Compound  Space group  Functional  Remark  Result
YScRhCu  F-43m  r2SCAN  -  reflectance (450 nm) 36 %; reflectance (550 nm) 43 %; reflectance (633 nm) 44 %; reflectance (650 nm) 45 %
Sr2Ga3Ge  Pmm2  r2SCAN  metallic, and in good metals electrons carry most of the heat  bulk over shear modulus 1.17; longitudinal sound speed 4.65 km/s; transverse sound speed 2.93 km/s; mean sound speed 3.23 km/s; Debye temperature 328 K; minimum lattice thermal conductivity 0.68 W/(m K)
Ca<sub>2</sub>PdGa<sub>3</sub>  P6<sub>3</sub>/mmc  r2SCAN  -  interband ε2 (3 eV) 12; interband ε2 (5 eV) 6.9
FeNiIr<sub>2</sub>  C2/m  r2SCAN  -  largest spin moment within a sphere 3.14 μB